We ran PBE+D3(BJ) on KAgSiF6 (F-43m) and found that its bulk modulus is 48 GPa.
We ran SevenNet-0 (machine-learned potential) on Mn2AgZn (No. 123) (remark: doubtful: it relaxed to a cell whose proportions differ from the given one's by over 8%) and found that its bulk modulus is 75 GPa.
When SnGe11 (No. 156) is calculated with GFN1-xTB (tight binding), the bulk modulus is 68 GPa.
When HfSiC2 (No. 160) is calculated with PET-OMat-S+D3(BJ) (machine-learned potential), the bulk modulus is 167 GPa.
When CuZnO2 (No. 187) is calculated with MACE-MPA-0 (machine-learned potential) (remark: doubtful: the cell is unstable against strain in DFT), the bulk modulus is 149 GPa.
We ran optB88-vdW on In2GaSb3 (No. 44) and found that its bulk modulus is 38 GPa.
We ran DFT (PBEsol) on Li7NbO6 (No. 146) and found that its bulk modulus is 98 GPa.
We ran DFT (PBE) on PbCd2Se3 (No. 164) and found that its bulk modulus is 55 GPa.